Computed values

| crystal | case | functional | remark | theoretical thin-slab band gap including surface states before the reaction [eV] | pre-reaction HOMO level of the slab relative to E$_{vac}$ [eV] | E$_{LUMO}$ − E$_{vac}$ of the slab before reaction [eV] | theoretical energy gap of the thin slab including surface states at the reaction's saddle point [eV] | theoretical E$_{LUMO}$ − E$_{HOMO}$ of the thin slab after the step (surface states counted, any volatile product removed) [eV] | slab HOMO energy vs. vacuum after reaction (any gas-phase product removed) [eV] |
|---|---|---|---|---|---|---|---|---|---|
| α-cristobalite SiO2(101) with 4.9 single silanols per nm² | reaction Ga-O-H* + InMe3 → Ga-O-InMe2* + CH4 (next cycle's ligand exchange; following O-H* + GaMe3 → O-GaMe2* + CH4 and then O-GaMe2* + H2O → O-GaMe(OH)* + CH4 and then O-GaMe(OH)* + H2O → O-Ga(OH)2* + CH4; the grafted Ga is bonded to one O and one OH of the surface), 1.63 nm² cell | HSE06-D3(BJ)//r2SCAN+rVV10 | the reference surface relaxed to a lower form; the starting fragment isn't quite the equation's | 7.13 | -8.66 | -1.54 | 5.67 | 5.84 | -7.13 |
| β-phase Si$_3$N$_4$(0001) at coverages of 6.0 NH$_2$ nm⁻² and 6.0 NH nm⁻² | reaction Al-N-H* + BCl3 → Al-N-BCl2* + HCl (next cycle's ligand exchange; following N-H* + AlMe3 → N-AlMe2* + CH4 and then N-AlMe2* + NH3 → N-AlMe(NH2)* + CH4 and then N-AlMe(NH2)* + NH3 → N-Al(NH2)2* + CH4; the grafted Al is bonded to one N and two NH2 of the surface), 1.50 nm² cell | HSE06-D3(BJ)//r2SCAN+rVV10 | - | 4.17 | -5.02 | -0.85 | 4.82 | 4.49 | -5.87 |